Calculated properties

At the r²SCAN level, triclinic CsLiSnBr$_5$Cl (P1, no. 1) shows an ω$_{max}$(Γ) of the simulation cell of 281.2 cm^-1 and an energy relative to the composition-weighted average of CsLiSnCl$_6$ and CsLiSnBr$_6$ in their P312 forms of -0.582 meV per atom.

According to PBEsol+D3, monoclinic SrZn$_2$F$_6$ (C2/m, no. 12) (remark: doubtful: it includes the strain energy of another functional's geometry) has a ΔE$_f$ of -2.83 eV/atom.

At the optB88-vdW level, triclinic LiAgCdSiSe$_3$Te (P1, no. 1) shows an electron band mass of 0.15 m_0.

At the r²SCAN level, GaAl3P2Sb2 (P-4m2) (+2% uniaxial strain along [001], other dimensions held) shows a lowest zone-center optical phonon frequency (negative if imaginary) of 59.49 cm^-1.